Simulation summary

GaN:Gd (8.33 cat%), layered hexagonal structure with the layers fixed flat (in-plane lattice fixed to that of wurtzite (0001) at +3% biaxial strain, one Ga44Gd4N48 special quasirandom structure) was studied in r²SCAN+rVV10, where its cell volume normalized per cation site equals 23.16 Å3, its c-to-a ratio equals 1.446 and its (σ_xx + σ_yy)/2 with z along the plane normal, tensile positive equals -3.8 GPa.
Within r²SCAN+rVV10, polar orthorhombic (Pca21) HfO2 with V on 3.12% of the cation sites and N on 1.56% of the anion sites (stress-free, one quasi-random Hf31VO63N cell) is found to have a cell volume normalized per cation site of 33.04 Å3 and a mean polar off-site displacement of the anion sublattice from fluorite of 0.279 angstrom.
Within r²SCAN+rVV10, magnesium and titanium co-doped GaN, rocksalt phase, at 4.17% and 4.17% of the cation sites, respectively (fully relaxed, single Ga44Mg2Ti2N48 SQS) is found to have a cell volume normalized per cation site of 18.75 Å3.
polar Pca2₁ Hf0.5Zr0.5O2 containing Ca on 6.25% of cation sites together with compensating O-site vacancies on 3.12% of O sites ((001) film, 0% biaxial strain, one Hf15Zr15Ca2O62 SQS) was studied in r²SCAN+rVV10, where its cell volume normalized per cation site equals 33.84 Å3, its mean polar off-site displacement of the anion sublattice from fluorite equals 0.264 angstrom and its (σ_xx + σ_yy)/2 with z along the plane normal, tensile positive equals 0.0 GPa.
Within r²SCAN+rVV10, polar orthorhombic (Pca21) ZrO2 with Ca on 3.12% of the cation sites and compensating vacancies on 1.56% of the O sites ((001) film at -1% biaxial strain, one quasi-random Zr31CaO63 cell, uniform polarization reversal with the polar and spacer layers swapping roles) is found to have an average volume per cation in the transition-state structure of 33.64 Å3 and a calculated band gap (at the transition state) of 4.16 eV.
Within r²SCAN+rVV10, GaN:Er (25 cat%), layered hexagonal structure with the layers fixed flat (fully relaxed, single Ga36Er12N48 SQS) is found to have a cell volume normalized per cation site of 24.70 Å3 and a c-to-a ratio of 1.365.
Ge-doped antipolar o-Hf0.5Zr0.5O2 (Pbca) with Ge on 6.25% of cation sites and 1.56% of O sites vacant without charge compensation (fully relaxed, single Hf15Zr15Ge2O63 SQS) was studied in r²SCAN+rVV10, where its cell volume normalized per cation site equals 33.18 Å3.
Within r²SCAN+rVV10, ZrO2 in the tetragonal P42/nmc structure with Tb replacing 6.25% of the cations, charge-balanced by vacancies on 1.56% of the O sites (fully relaxed, single Zr30Tb2O63 SQS) is found to have a cell volume normalized per cation site of 33.77 Å3.
Within r²SCAN+rVV10, the antipolar Pbca phase of HfO2 with Lu and Nb substituted on 6.25% and 6.25% of the cation sites, respectively (fully relaxed, single Hf28Lu2Nb2O64 SQS) is found to have a cell volume normalized per cation site of 32.94 Å3.
polar Pca2₁ HfO2 containing Ca on 3.12% of cation sites together with compensating O-site vacancies on 1.56% of O sites ((111) film, -3% biaxial strain, one Hf31CaO63 SQS) was studied in r²SCAN+rVV10, where its cell volume normalized per cation site equals 32.16 Å3, its mean polar off-site displacement of the anion sublattice from fluorite equals 0.290 angstrom and its (σ_xx + σ_yy)/2 with z along the plane normal, tensile positive equals -13.2 GPa.
polar Pca2₁ Hf0.5Zr0.5O2 containing Sr on 3.12% of cation sites together with compensating O-site vacancies on 1.56% of O sites ((001) film, +3% biaxial strain, one Zr16Hf15SrO63 SQS) was studied in r²SCAN+rVV10, where its cell volume normalized per cation site equals 35.25 Å3, its mean polar off-site displacement of the anion sublattice from fluorite equals 0.235 angstrom and its (σ_xx + σ_yy)/2 with z along the plane normal, tensile positive equals 10.7 GPa.
GaN (wurtzite), In content 4.17% of cation sites (fully relaxed, single Ga46In2N48 SQS) was studied in r²SCAN+rVV10, where its cell volume normalized per cation site equals 22.92 Å3, its c-to-a ratio equals 1.628 and its ū (cell-averaged internal parameter) equals 0.3768.
wurtzite AlN with Y on 8.33% of the cation sites ((0001) film at 0% biaxial strain, one quasi-random Al44Y4N48 cell) was studied in r²SCAN+rVV10, where its cell volume normalized per cation site equals 21.79 Å3, its c-to-a ratio equals 1.586, its ū (cell-averaged internal parameter) equals 0.3845 and its (σ_xx + σ_yy)/2 with z along the plane normal, tensile positive equals 0.0 GPa.
polar Pca2₁ Hf0.5Zr0.5O2 containing Y on 6.25% of cation sites together with compensating O-site vacancies on 1.56% of O sites ((111) film, equibiaxial strain -2%, one SQS realization (Hf15Zr15Y2O63), lowest unconstrained path found for polarization switching in 32 f.u.) was studied in r²SCAN+rVV10, where its average volume per cation in the transition-state structure equals 33.36 Å3 and its calculated band gap (at the transition state) equals 3.71 eV.
Within r²SCAN+rVV10, nitrogen-doped polar orthorhombic HfO2 (space group Pca2_1), N on 3.12% of anion sites, compensating V_O on 1.56% of O sites ((001) film, ε_biaxial = +2%, Hf32O61N2 per cell) is found to have a cell volume normalized per cation site of 34.16 Å3, a mean polar off-site displacement of the anion sublattice from fluorite of 0.256 angstrom and a (σ_xx + σ_yy)/2 with z along the plane normal, tensile positive of 8.8 GPa.
monoclinic Hf0.5Zr0.5O2, space group P21/c, doped with calcium (3.12% of cation sites) and containing 1.56% compensating oxygen vacancies (epitaxially strained to the (111) plane of the polar phase at 0% biaxial strain, in its own lowest-energy orientation, single Zr16Hf15CaO63 SQS) was studied in r²SCAN+rVV10 (remark: the monoclinic phase is strongly distorted), where its cell volume normalized per cation site equals 35.29 Å3 and its (σ_xx + σ_yy)/2 with z along the plane normal, tensile positive equals 2.8 GPa.